Simulation summary

BaMgSO (#63) by AM05 → hole mass (harmonic mean over directions) 0.770 m_e
Pb2BO3Br (#150) by optB88-vdW → hole mass (harmonic mean over directions) 1.041 m_e
CsRbHgTe (#216) by WC → hole mass (harmonic mean over directions) 0.846 m_e, shear modulus (Hill average) 7.43 GPa, Young's modulus (Hill average) 19.02 GPa, elastic constant C11 20.01 GPa, elastic constant C12 11.59 GPa
LiCdP (#166) by DFT-LDA → hole mass (harmonic mean over directions) 0.279 m_e
BaSr3Mg2As4 (#8) by r²SCAN → hole mass (harmonic mean over directions) 0.483 m_e, highest zone-centre vibration of the computed cell 275.1 cm⁻¹, energy of mixing from Ba2MgAs2 and Sr2MgAs2 in the Cmc21 structure 17.56 meV/atom
Zn2TiGeO6 (R3) by optB88-vdW → hole mass (harmonic mean over directions) 2.865 m_e, highest zone-centre vibration of the computed cell 728.6 cm⁻¹
ScAsS3Se (P1) by MGGAC → hole mass (harmonic mean over directions) 1.728 m_e
Cu3TaSeS2Te (#8) by r²SCAN → hole mass (harmonic mean over directions) 0.587 m_e, highest zone-centre vibration of the computed cell 410.4 cm⁻¹, energy of mixing from Cu3TaS3Te and Cu3TaSe3Te in the R3m structure -0.232 meV/atom
MgSiO3 (#11) by GGA-PBEsol → hole mass (harmonic mean over directions) 5.474 m_e
Mg3ZnSn2O8 (R-3m) by BLYP (remark: doubtful) → hole mass (harmonic mean over directions) 1.960 m_e
ordered AlP0.8As0.2 (#82) by DFT-LDA → hole mass (harmonic mean over directions) 0.325 m_e
RbCd4P2As (P4/mmm) by r²SCAN → hole mass (harmonic mean over directions) 0.228 m_e
NaLiNb2S4 (#164) by optB88-vdW → hole mass (harmonic mean over directions) 0.641 m_e, shear modulus (Hill average) 56.32 GPa, Young's modulus (Hill average) 138.2 GPa, elastic constant C11 177.8 GPa, elastic constant C12 53.01 GPa
BaTa2O6 (#162) by MN12-L → hole mass (harmonic mean over directions) 1.120 m_e
InGaTe2S (#8) by PBEsol+D3(BJ) (remark: doubtful: the gap is so narrow that the bands may be inverted) → hole mass (harmonic mean over directions) 0.381 m_e
RbKNa4H6 (#12) by r²SCAN (remark: doubtful) → hole mass (harmonic mean over directions) 1.776 m_e